Simulation summary

compound	symmetry	case	theory	result
Pd2AuBi	-	(110) film, ~9 Å thick	HSE06	work function 4.6 eV
tetragonal Ti7Bi	I4/mmm	Nb_Ti (next to 4 Bi and 8 Ti), 1 in every 28 substituted	SevenNet-0 (machine-learned potential)	substitution energy 0.4 eV
cubic HfTaAl4	F-43m	neutral V_Al, 24 atoms per supercell, pure elements as reference	PBEsol	formation energy 0.5 eV
SrHOI	C2/m	neutral H vacancy, 32-atom cell	PBEsol	mean outward shift of the defect site's first shell of neighbours 0.624 Å; largest shift of a host atom 0.731 Å
YVO4	C2/c	W substituting for Y, 1 in 4	LDA+U	net spin moment of the cell 3 μB; largest spin moment on one atom 1.058 μB
tetragonal Mg5Au3	I4/mcm	-	EAM (force field)	lowest optical phonon at the zone centre (negative if imaginary) -30.05 cm⁻¹
monoclinic Na2Li3SbO5	Cm	-	N12	energy of mixing from Li5SbO5 and Na5SbO5 in the C2/m structure 58.54 meV/atom
monoclinic K2N2Cl (010) surface	C2/m	6.3 Å thick	PBEsol	surface energy 0.2 J/m2